{"compound": "hexagonal InMn5O7", "space_group": "No. 194", "method": "r²SCAN", "magnetic moment [μ_B/atom]": 0.00}